SnSiO4 (space group I-4m2) | SevenNet-0 (machine-learned potential) | energy of formation: -1.94 eV/atom